| Formula | Space group | Case | Method | Mean density of states in a window of roughly ±0.4 eV centred on EF [states/eV per atom] |
|---|---|---|---|---|
| TaMo3S5Te3 | Pm | under uniaxial strain of +2.4% in the [100] direction, other dimensions fixed | r²SCAN+D3(BJ) | 0.288 |